First-principles data

orthorhombic Dy₂Ru₂GaSi₃ (Amm2, no. 38) / DFT (r2SCAN) (remark: 4f levels left out) / computed band gap Eg: 0.0 eV
tetragonal RbLiCN₂ (P4/nmm, no. 129) / hybrid DFT (HSE06) / computed minimum vertical gap between the valence and conduction bands: 4.47 eV
orthorhombic V₃Ni₄Pt₂ (Immm, no. 71) / DFT (r2SCAN) / atomic volume: 12 Å³ per atom
enstatite (magnesium metasilicate) / hybrid DFT (HSE06) / computed band gap Eg: 6.8 eV; vs experiment: band gap = 8.8 eV (enstatite, 300 K, normal-incidence specular reflectance)
tetragonal Hf₅CuAu₃ (I4mm, no. 107), neutral copper vacancy / DFT (r2SCAN) / net magnetic moment of the vacancy supercell relative to the pristine supercell: 0.07 μ_B
monoclinic BiAlS₂(311̄) surface (P2/c, no. 13) / DFT (r2SCAN) / surface energy σ: 0.4 J m⁻²
triclinic CuPt₇Sn₈Te₈(001) surface (P1, no. 1) / RPBE / RPBE-calculated oxygen adsorption energy ΔE_O*: 0.66 eV / DFT-RPBE CO adsorption energy: -0.60 eV / O adsorption energy minus CO adsorption energy (RPBE): 1.26 eV
tetragonal zinc tin diarsenide (P4̄m2, no. 115) / r²SCAN+rVV10 / enthalpy of formation: -0.2 eV/atom; vs experiment: ZnSnAs2 (I-42d): formation enthalpy = -58.6 kJ/mol, or -0.152 eV/atom
monoclinic (NO₂)₈(IF₆)(PF₆)₇ (Pm, no. 6), nonmagnetic calculation / HSE06+D3 / density ρ: 2.65 g/cm^3
tetragonal TiPt₅Si (P4/mmm, no. 123), neutral platinum vacancy, Pt-rich limit / DFT-LDA / defect formation enthalpy ΔHf: 1.9 eV
orthorhombic Ac₃AlSe₆ (Cmc2₁, no. 36) / DFT (r2SCAN) / density ρ: 6.08 g/cm^3 / energy above the convex hull of competing phases: 10 meV atom⁻¹ / cohesive energy per atom: 4.99 eV/atom
triclinic CaNbO₃ (P1̄, no. 2) / DFT (r2SCAN) / magnetic moment per atom: 0.0 μB/atom
trigonal GeSb₂O₆ (P312, no. 149) / r²SCAN+D4 / atomic volume: 12 Å³ per atom
orthorhombic ErRh₃Be₂(130) surface (Imma, no. 74) / DFT (PBEsol) / surface energy σ: 2.2 J m⁻²
YBiO4 (P2/c) / DFT (r2SCAN) / enthalpy of formation: -2.2 eV/atom
rhombohedral Al₂SeS (R3m, no. 160) / HSEsol / magnetic moment per atom: 0.0 μB/atom
orthorhombic HfTi₃N₂(001) surface (Amm2, no. 38) / r²SCAN+rVV10 / surface energy σ: 2.7 J m⁻²
trigonal Ta₃In₂C₂(0001) surface (P3̄m1, no. 164), sites: 2 / RPA, on RPBE's structures / CO adsorption energy E_ads calculated within the random-phase approximation (RPA): -0.05 eV
rhombohedral LuIn(BO₃)₂ (R3̄, no. 148) / DFT (r2SCAN) / density ρ: 6.20 g/cm^3 / energy above the convex hull of competing phases: 4 meV atom⁻¹ / cohesive energy per atom: 6.38 eV/atom
hexagonal Mn₃Fe₂Si₃ (P6₃/mcm, no. 193) / DFT (r2SCAN) / shear modulus: 90 GPa / elastic modulus (E): 228 GPa
orthorhombic Ta₃BeB₅ (Amm2, no. 38) / DFT (r2SCAN) / density ρ: 11.97 g/cm^3 / energy above the convex hull of competing phases: 24 meV atom⁻¹ / cohesive energy per atom: 7.23 eV/atom / DOS(EF): 0.21 per eV per atom
ZnHfN2 (P3m1) / r²SCAN+rVV10 / enthalpy of formation: -1.2 eV/atom
Bi2Ga4O9 (Pbam) / DFT (r2SCAN) / density ρ: 7.14 g/cm^3 / energy above the convex hull of competing phases: -21 meV atom⁻¹ / cohesive energy per atom: 4.61 eV/atom
monoclinic RbAgZrTeS₂(111̄) surface (P2₁/m, no. 11) / DFT (r2SCAN) / surface energy σ: 0.3 J m⁻²
rhombohedral HgRhO₂ (R3̄m, no. 166) / DFT (PBEsol) / magnetic moment per atom: 0.0 μB/atom
Ba2YReO6 (Fm-3m), (100) surface / DFT (r2SCAN) / non-dissociative H₂ adsorption energy with the r2SCAN functional: -0.18 eV
monoclinic Bi₄Hf₃S₁₂ (C2/m, no. 12) / HSE06+D3 / magnetic moment per atom: 0.0 μB/atom
orthorhombic SrLa₂O₄ (Pnma, no. 62) / DFT (r2SCAN) / bulk modulus: 86 GPa
monoclinic K₂Zn₂ZrS₅ (C2/m, no. 12), elements: metals / DFT (r2SCAN) / ΔE for the lowest-energy site swap of two unlike atoms: 1.16 eV
Ga4As2O9 (Pmc21) / hybrid DFT (HSE06) / computed minimum vertical gap between the valence and conduction bands: 4.46 eV / computed band gap in the presence of spin-orbit coupling: 4.45 eV
Mg4Zn3O7 (P63) / HSE06 with spin-orbit coupling where it matters, at 300 K / electron density-of-states effective mass (HSE06): 0.33 m0
cubic Ba₈MgSc₃Nb₄O₂₄ (Pm3̄m, no. 221), neutral oxygen vacancy / DFT (r2SCAN) / net magnetic moment of the vacancy supercell relative to the pristine supercell: 0.00 μ_B